DFT results

intermetallic TaNb₃Zn₁₂ (space group P-6m2) | SevenNet-l3i5 (machine-learned potential) (remark: doubtful: the cell and its end members may not have kept one structure) | energy of mixing from TaZn3 and NbZn3 in the P-6m2 structure: -1.082 meV/atom